Simulation summary

BeZnSe2 [No. 122]
functional: PBEsol+D3(BJ)
remark: doubtful: it includes the strain energy of another functional's geometry
E − E(Pmn21): -8.62 meV per atom

ordered Zr0.5Ti0.5Si [No. 26]
functional: hybrid DFT (HSE06)
remark: doubtful: it includes the strain energy of another functional's geometry
E − E(Pmn21): 24.14 meV per atom